At the PBE level, a (111) slab of cubic Al3 Ni1 (space group #221) (8.9 Å thick film) shows a mean nearest-neighbour distance of 2.610 angstrom, a slab thickness d between the centres of the outermost atoms of 6.814 angstrom and a minimum distance between any two atoms of 2.545 angstrom. According to LDA, a (001) slab of β-GaAlO3 (11.0 Å thick film) has a mean nearest-neighbour distance of 1.832 angstrom, a slab thickness d between the centres of the outermost atoms of 9.639 angstrom and a minimum distance between any two atoms of 1.806 angstrom.